At the GGA-PBEsol level, Pd on Mo's site at the 1/2⟨111⟩ edge dislocation in Mo (space group Im-3m) (Burgers vector 1/2⟨111⟩, line along ⟨112⟩, glide plane (110), one defect per 7.7 Å of line) shows a distance between Pd and its closest neighboring atom in the bulk of 2.76 Å and a Löwdin partial charge of Pd in bulk material of 0.27 e.